Simulation summary

| crystal | symmetry | case | theory | remark | result |
|---|---|---|---|---|---|
| HfSnS₂Se₂ | P2/m, No. 10 | - | MACE-MPA-0+D3(BJ) (machine-learned potential) | - | formation energy -0.95 eV per atom |
| RuPtGeSi (001) surface | P2₁, No. 4 | 9.9 Å thick film | revPBE | doubtful: it includes the strain energy of another functional's geometry | surface energy 1.38 J/m² |
| ScInAlN3 | Imm2 | - | DFT (PBE) | - | volume 11.1 Å³ per atom |
| NiSe | - | (112̄0) slab, thickness ≈ 10 Å | DFT (PBEsol) | - | density of states within about 0.2 eV of the Fermi level 0.538 states/eV per atom |
| LuTaO₄ (010) surface | Pc, No. 7 | 15.1 Å thick film | DFT (LDA) | doubtful | surface energy 1.13 J/m² |
| ZrCuSi2 | P4/nmm | Al substituting for Si (8-fold site), 1 in 16 | DFT (PBEsol) | - | substitution energy 0.61 eV |
| NbAs (110) surface | I4₁md, No. 109 | 4.9 Å thick film | DFT (PBE) | doubtful: it includes the strain energy of another functional's geometry | surface energy 1.49 J/m² |
| Mg2Fe2Cl2I5Br | - | sheet | hybrid DFT (HSE06) | doubtful: the run may have ended in a false, metastable or unconverged electronic or spin state | electron affinity 3.83 eV |